Calculated properties

PBEsol run on Sr4Sn4AsP3 (Cm) finished: cell volume per atom = 28 A^3/atom
r²SCAN run on TiPdZn2 (F-43m) finished: density of electronic states g(E) within roughly 0.2 eV on either side of the Fermi level = 0.472 states/eV per atom, Fermi velocity averaged over the Fermi surface = 3.344 10⁵ m/s, isotropically averaged Drude plasma energy = 3.135 eV, directionally averaged resistivity–mean free path product = 18.82 10⁻¹⁶ Ω m²
HISS+SOC run on GaAl2BAs4 (P3m1), at the lattice parameters of GaAl2BP4 finished: computed energy band gap = 1.3 eV
PET-OMAD-S (machine-learned potential) run on Pt2CuZn (I4/mmm) finished: formation enthalpy = -0.4 eV atom⁻¹
r²SCAN run on SrRhSn (P4/nmm), under uniaxial strain of +2% in the [110] direction finished: density of electronic states g(E) within roughly 0.2 eV on either side of the Fermi level = 0.826 states/eV per atom, E(ε) − E(0) = 1.653 meV/atom, uniaxial stress σ (positive in tension) = 0.823 GPa
HSE06 run on SrZn2F6 (P-31m), -2% uniaxial strain along [1-100] finished: computed direct gap Eg,dir = 7.336 eV
optB86b-vdW run on CoAuIn3 (P3m1), under an applied pressure of 3 GPa finished: density of electronic states g(E) within roughly 0.2 eV on either side of the Fermi level = 0.347 states/eV per atom
vdW-DF3-opt1 run on PbZn3Se2Te2 (Amm2) finished: formation enthalpy = -0.4 eV atom⁻¹
HSE06 run on Ti2HfGa5 (I4mm), at the lattice parameters of Sc2HfGa5 finished: computed energy band gap = 0.0 eV
r2SCAN+D4 run on Li2Ba2SbBi (P-6m2) finished: formation enthalpy = -1.1 eV atom⁻¹
AM05 run on Al8P3As4Sb (Pm) finished: cell volume per atom = 23 A^3/atom
HSEsol run on VCo3Zn2 (P4/mmm) finished: density of electronic states g(E) within roughly 0.2 eV on either side of the Fermi level = 0.273 states/eV per atom
LDA run on NaInTiF6 (P312) finished: hole effective mass (harmonic mean over directions) = 1.370 m0
HSE06+D3(BJ) run on TiMo3S4Te4 (P3m1), under uniaxial strain of +0.5% in the [11-20] direction finished: density of electronic states g(E) within roughly 0.4 eV on either side of the Fermi level = 0.186 states/eV per atom, E(ε) − E(0) = 0.139 meV/atom, uniaxial stress σ (positive in tension) = 0.627 GPa
PET-MAD-S 1.6 (machine-learned potential) run on CdZn2Ga (P4/mmm) (remark: without LO-TO splitting) finished: highest optical phonon frequency at Γ = 223 cm^-1
r²SCAN run on SrGaB2S3O3 (P1) finished: formation enthalpy = -1.6 eV atom⁻¹
HSE06+D3(BJ) run on Sr3Bi2S4Te2 (R-3m) finished: computed energy band gap = 1.3 eV
rev-vdW-DF2 run on BaAgGaGe2 (I-4m2) (remark: doubtful: it includes the strain energy of another functional's geometry) finished: formation enthalpy = -0.4 eV atom⁻¹
LDA run on Rb2MgCl4 (I4/mmm) finished: cell volume per atom = 27 A^3/atom
MACE-MPA-0 (machine-learned potential) run on ZnTa2N4 (Fd-3m) (remark: without LO-TO splitting) finished: highest optical phonon frequency at Γ = 658 cm^-1
PBEsol run on BaRhCoAs2 (I-4m2) finished: C33 = 106.5 GPa, C44 = 44.95 GPa, Poisson's ratio (Hill) = 0.280, longitudinal wave velocity of the polycrystalline aggregate = 4.345 km/s, S-wave velocity of the polycrystalline material = 2.403 km/s, Debye temperature derived from elastic moduli = 295.0 K
SG4 run on ZnBeSe2 (I-42d) finished: static dielectric constant = 9
r2SCAN+D3(BJ) run on CaMgBiI (R-3m) (remark: without LO-TO splitting) finished: highest optical phonon frequency at Γ = 251 cm^-1
r²SCAN run on Fe2CoPtNi2 (P4mm), biaxially strained by -0.8% in the (110) plane finished: cell volume per atom = 12 A^3/atom